Calculated properties

Crystal & Case & Functional & Remark & Equilibrium length of the newly formed F-Si bond in the optimized product structure [Å] & Equilibrium length of the newly formed Ti-O bond in the optimized product structure [Å] \\
\hline
a-SiO2, 1.4 free OH per square nanometre & ligand transfer O* + TiF4 → O-TiF3* + F*, which hands F to a top Si atom (originally bonded to 4 O), 1.45 nm² cell & r2SCAN+rVV10 & one patch of a glass that a learned potential made; the site is in a strained three-membered ring; the surface is metastable, as it has a lower form & 1.58 & 1.80 \\